Calculations on gaseous Fe(CO)4(N2) (name: tetracarbonyl(dinitrogen)iron) with B2GP-PLYP-D3(BJ)//ωB97X-D3(BJ) (remark: not checked against measurements; the double hybrid and the other functionals disagree) yield an ionisation energy (vertical) of 9.48 eV and an adiabatic ionisation energy of 8.92 eV. With harmonic transition-state theory on optB88-vdW//rev-vdW-DF2, we obtain for the reaction CH3OH* → CH3* + OH* on Rh(211) precovered with 1.7 (EtCp) per nm² (1.78 nm² cell) (remark: the same calculation in rev-vdW-DF2 missed its lab check on clean surfaces' barriers; a lower path, on which other bonds change too, may exist) a base-10 logarithm of the forward reaction rate constant in s⁻¹ at 200 °C of -2.3, a base-10 logarithm of the forward reaction rate constant in s⁻¹ at 300 °C of 0.4, a base-10 logarithm of the forward reaction rate constant in s⁻¹ at 400 °C of 2.3, a log10 of the reverse rate constant in s⁻¹ at 300 °C, per site at unit coverages of -7.8 and a log10 of the unblocked reaction probability per gas-surface encounter at 300 °C (no blocking by the layer) of -8.8. With r2SCAN on r2SCAN+rVV10 geometries, we obtain for a free-standing (100) film of 6 cation layers cut from non-polar orthorhombic (Pbcn) Hf0.5Zr0.5O2 (indexed on a 4.9 × 5.7 × 5.2 Å cell, Hf and Zr in alternate planes, with 1 HF taken up on each face per 30 Å² cell) (remark: not checked against measurements; the bare film is only metastable) an average adsorption energy E_ads per HF molecule, referenced to the clean slab (negative if favourable) of -2.613 eV. Calculations on the removal of one surface atom as GeH3(g) on monolayer H-terminated Ge(110) (one H per top Ge atom) after adsorbing 2.2 HCl molecules per nm² (cell area 1.36 nm²) with HSE06//r2SCAN+rVV10 (remark: not checked against measurements; a rebuilt layer, which a real surface needn't reach; an upper bound) yield a minimum removal energy over the sites sampled, any ligands coming from the surface of 2.84 eV. Calculations on the reaction Al-O + HBr → Al-Br + H-O of one molecule with one Al-O bond in Al₃O₃N in non-crystalline form (at one 1.76 Å bond picked as typical, with the attacked Al bonded to 2 O and 2 N, and the leaving O to 3 Al at angles of 93° and 137° to the bond, with the molecule beside it, before it reacts) with r2SCAN+rVV10 (remark: a learned potential made the glass; other bonds change too) yield a distance between the attacked Al and the leaving O of 1.78 angstrom, a separation between the Al under attack and the incoming molecule's Br of 2.77 angstrom, an interatomic distance between the reacting molecule's Br and the migrating H of 1.45 angstrom and a distance d(O–H) between the leaving and transferred atoms of 2.24 angstrom. Calculations on the Ta interstitial at a ⟨100⟩ edge dislocation in Ta in Im-3m, no. 229 (b = ⟨100⟩, line direction ⟨011⟩, slip plane (011), defect spacing of 9.3 Å along the line) with PBEsol yield a distance r from the core center, most stable site of 1.4 angstrom and a Voronoi excess volume of its most favourable core site before segregation of 9.4 %. Calculations on the RuCl₄* → RuCl₃* + Cl* step on Al-terminated RuAl(100) at a C₂H₅ precoverage of 4.7 nm⁻² (A = 1.07 nm²) with rev-vdW-DF2 (remark: the barrier may be too high, as the path starts above the reactants' lowest state; the layer rearranges into a higher form than its reference, and a lower one may exist) yield a dTS(Ru-Cl), breaking bond of 3.11 angstrom, a TS imaginary mode frequency with a frozen slab (absolute value) of 9 1/cm, a net Bader charge of the adsorbate at the transition state of -2.89 e and a zero-point energy contribution to the forward activation barrier of -0.03 eV. Calculations on the intermediate formed during Si–O scission of Si(OH)₃-OSiH₃ (SiO₂ model cluster) by OH⁻ in water (6 further explicit waters, etchant at 1 mol/L, associative path; at this point: adduct) with ωB97M-V/SMD//B3LYP-D4 yield a Wiberg bond index (WBI) for the Si-O bond to the departing group of 0.51, a net atomic charge of the silicon centre from intrinsic atomic orbitals of 1.85 e and an IAO partial charge of the leaving oxygen atom of -1.02 e. Calculations on a C atom (in C2H5Al; bonded to 2 H, C and Al) of the adsorbed product of the step O-H* + O-AlEt2* → (O)2AlEt* + C2H6 (earlier: AlEt3 monomer binds at O-H and loses Et as C2H6) on a-Ta₂O₅ with OH coverage of 4.7 nm⁻² (adsorbed at a surface density of 0.79 × 10¹⁴ per cm²) with PBEsol ΔSCF on r2SCAN+rVV10 geometries (remark: not checked against measurements; one small patch, and a learned potential made the glass; the surface is metastable, as it has a lower form; the product may have lower forms) yield a carbon 1s core-electron binding energy shift (ΔCEBE) from C bonded to 2 H, C and Al in an isolated Al(C₂H₅)₃ molecule of -1.20 eV. With optB88-vdW//rev-vdW-DF2, we obtain for AlI* on Al-terminated Ni₂Al₃(10-11) (remark: the same calculation in rev-vdW-DF2 missed its lab check on binding energies) a harmonic Gibbs free energy of adsorption at 10 Pa and 200 °C of -1.08 eV, a harmonic Gibbs free energy of adsorption at 10 Pa and 300 °C of -0.83 eV and a harmonic Gibbs free energy of adsorption at 10 Pa and 400 °C of -0.58 eV. With r2SCAN+rVV10, we obtain for Sb6/Ag(111) (energetically preferred 3D or upright adsorption geometry) a minimum Sb–Sb distance within the cluster of 2.85 angstrom, a closest contact with a surface Ag atom of 2.77 angstrom, a qB(cluster) of 0.13 e, a total Hirshfeld spin moment of the cluster of 0.0 μB and an E_adh (vs. isolated cluster at its as-adsorbed geometry, positive if bound) of 6.86 eV. Calculations on an ordered monolayer of the phosphonic acid C6H6F9O3P (R-PO(OH)2 → RPO3H* + H*, R = 1H,1H,2H,2H-perfluorohexyl, H* on a surface anion) on uncoated GaN(10-10) substrate (packing density 2.43 molecules/nm², 2 per supercell) with r2SCAN+rVV10 on rev-vdW-DF2 geometries (remark: this kind of calculation missed its lab check; such changes were mostly too negative; protons moved, so the layer isn't quite the equation's product) yield a work function shift relative to the uncoated surface, from the vacuum potential step in the absence of band bending of 1.26 eV.